Computed values

CoFe$_{3}$PtNi (Pm, #6) by DFT-PBEsol -> mean bond length between the Co site and its 13 nearest neighbours 2.595 Å